| crystal | space group | case | method | energy of cleavage [J m⁻²] |
|---|---|---|---|---|
| monoclinic NaAlP2Se6 | C2, No. 5 | two-dimensional structure, 2-layer stack | rVV10 | 0.32 |
| monoclinic RhNbSe2Te2 | Pm, No. 6 | two-dimensional structure, 2-layer stack | r²SCAN+D3(BJ) | 0.44 |
| monoclinic Pt2SSe2Te | P21, No. 4 | two-dimensional structure, 4-layer stack | rVV10 | 0.55 |
| N2S3Cl2 | P21 | sheet, 3 layers | PET-MAD-S 1.6+D3(BJ) (machine-learned potential) | 0.37 |
| TiSn2S6 | R-3 | sheet, 1 layer | HSE06+D3 | 0.22 |
| tetragonal Ni5AlSe2 | I4/mmm, No. 139 | two-dimensional structure, thickness 1 layer | vdW-DF3-opt1 | 0.39 |
| monoclinic SbVS4 | P2/m, No. 10 | two-dimensional structure, 3-layer stack | r²SCAN+D3(BJ) | 0.34 |
| monoclinic W2Mo3S5Se5 | Cm, No. 8 | two-dimensional structure, thickness 1 layer | rVV10 | 0.46 |
| trigonal PoSbBr | P3m1, No. 156 | two-dimensional structure, 3-layer stack | r²SCAN+D3(BJ) | 0.59 |
| rhombohedral Sb2S2Te | R-3m, No. 166 | two-dimensional structure, thickness 1 layer | r²SCAN+D3(BJ) | 0.32 |
| SrH2S2 | P-3m1 | sheet, 2 layers | PET-OMat-S+D3(BJ) (machine-learned potential) | 0.33 |
| monoclinic HfSn2S4Se2 | C2/m, No. 12 | two-dimensional structure, 2-layer stack | rVV10 | 0.37 |
| rhombohedral CdAt2 | R-3m, No. 166 | two-dimensional structure, thickness 1 layer | HSE06+D3 | 0.15 |
| orthorhombic CrSeI | Pmmn, No. 59 | two-dimensional structure, thickness 1 layer | rVV10 | 0.33 |
| monoclinic bismuth sulfobromide | P21/m, No. 11 | two-dimensional structure, 2-layer stack | PET-OMat-S+D3(BJ) (machine-learned potential) | 0.24 |
| Bi3Sb3S2Te7 | P1 | sheet, 1 layer | HSE06+D3 | 0.23 |